Calculated properties

* orthorhombic Nb2C (011) deposited on double perovskite Ca3WO6 (001): r²SCAN+rVV10 (remark: this method failed a lab check: work of separation) separation work 2.16 J/m^2